Calculated properties

the reaction CH3OH* → CH3* + OH* on Ir(111) precovered with 2.9 PF3 per nm², 1.03 nm² cell
functional: RPBE//rev-vdW-DF2
activation barrier from the adsorbed reactant: 2.15 eV
reverse activation barrier from the separately adsorbed products: 2.00 eV
energy of the transition state relative to the gas-phase reactant: 2.13 eV
energy of the transition state less that on the clean surface, both relative to the gas: -0.11 eV

reaction CO2* → CO* + O* on Rh(211) precovered with 9.4 CO per nm², supercell area of 1.07 nm²
functional: rev-vdW-DF2
remark: this method missed its lab check on clean surfaces' barriers
activation barrier from the adsorbed reactant: 1.32 eV
reverse activation barrier from the separately adsorbed products: 0.98 eV
energy of the transition state relative to the gas-phase reactant: 1.13 eV

CH3OH_ads → CH2OH_ads + H_ads on aluminum-terminated NiAl(100)
functional: rev-vdW-DF2
remark: this method missed its lab check
activation barrier from the adsorbed reactant: 1.20 eV
energy of the transition state relative to the gas-phase reactant: 0.17 eV

the reaction SiHCl* → SiCl* + H* on Co/Si-terminated CoSi(100) precovered with 13.7 Si per nm², 1.17 nm² cell
functional: rev-vdW-DF2
remark: this method missed its lab check on clean surfaces' barriers; the surface itself rearranges
activation barrier from the adsorbed reactant: 0.41 eV
reverse activation barrier from the separately adsorbed products: 1.10 eV
energy of the transition state less that on the clean surface, both relative to the gas: 0.67 eV

the reaction CH3CH2NH2* → CH2CH2NH2* + H* on Co/Si-terminated CoSi2(110)
functional: r2SCAN+rVV10//rev-vdW-DF2
remark: the same calculation in rev-vdW-DF2 missed its lab check
activation barrier from the adsorbed reactant: 0.87 eV
energy of the transition state relative to the gas-phase reactant: -0.51 eV

dissociation of adsorbed SiH3CH3 into adsorbed CH3 and SiH3 on the Ni/Si-terminated NiSi(111) surface bearing 1.7 CH2CHCH2 per nm², supercell area of 1.16 nm²
functional: RPBE//rev-vdW-DF2
remark: the reactant is unbound in this method, so this means little
activation barrier from the adsorbed reactant: 1.30 eV

Zn(C2H5)2* dissociation into Zn(C2H5)* and C2H5* on O-precovered Ru(0001) (9.8 O/nm²), supercell area of 1.02 nm²
functional: r2SCAN+rVV10//rev-vdW-DF2
remark: the same calculation in rev-vdW-DF2 missed its lab check on clean surfaces' barriers; it may split as it lands
activation barrier from the adsorbed reactant: 0.02 eV

reaction MoH2Cp2* → MoH2(Cp)* + (Cp)* on Mo(110)
functional: r2SCAN+rVV10//rev-vdW-DF2
remark: the same calculation in rev-vdW-DF2 missed its lab check; an adsorbate's ring lies on the surface, and has nearly left its metal; it probably has a faster way to split
activation barrier from the adsorbed reactant: 0.30 eV

the reaction Mo(cyclo[CCHCHCHCHCH])* → Mo* + cyclo[CCHCHCHCHCH]* on Mo/Si-terminated tetragonal MoSi2(110)
functional: RPBE//rev-vdW-DF2
remark: DFT didn't follow the whole path
activation barrier from the adsorbed reactant: 1.81 eV

decomposition of adsorbed Cu(CH3C(CH2)CH3) to Cu* plus CH3C(CH2)CH3* on the θ-CuAl2(101) surface terminated by Al and Cu
functional: rev-vdW-DF2
remark: this method missed its lab check
activation barrier from the adsorbed reactant: 0.56 eV

elementary step cyclo[CH2CH2CHCHCH]* → c-C5H6* + H* on the aluminum-terminated Ni2Al3(10-11) surface
functional: optB88-vdW//rev-vdW-DF2
remark: the same calculation in rev-vdW-DF2 missed its lab check
activation barrier from the adsorbed reactant: 1.11 eV

C2H6* dissociation to 2 CH3* on the Si termination of Mo5Si3(110)
functional: optB88-vdW//rev-vdW-DF2
remark: the same calculation in rev-vdW-DF2 missed its lab check
activation barrier from the adsorbed reactant: 2.58 eV
energy of the transition state relative to the gas-phase reactant: 2.27 eV